## Pb2ZnO3 (P4mm)
rev-vdW-DF2 results
crystallographic density Dx: 8.141 g/cm³
average nearest-neighbor distance: 2.187 Å
lattice constant a: 4.006 Å
length of lattice vector c: 13.41 Å
⟨d⟩ from the Pb site to its 4 NNs: 2.347 Å

## Cd2STe (P3m1)
PBEsol results
crystallographic density Dx: 5.434 g/cm³
average nearest-neighbor distance: 2.600 Å
lattice constant a: 4.354 Å
length of lattice vector c: 7.157 Å
⟨d⟩ from the Cd site to its 4 NNs: 2.679 Å

## Hf2SSeTe2 (C2/m)
PBE results
crystallographic density Dx: 7.103 g/cm³
average nearest-neighbor distance: 2.701 Å
lattice constant a: 13.38 Å
b-axis length: 7.714 Å
length of lattice vector c: 8.178 Å
lattice angle β of the conventional cell: 126.7 deg

## SbInS2 (P-6m2)
PBEsol results
crystallographic density Dx: 4.935 g/cm³
average nearest-neighbor distance: 2.689 Å
lattice constant a: 3.640 Å
length of lattice vector c: 8.819 Å
⟨d⟩ from the Sb site to its 6 NNs: 2.723 Å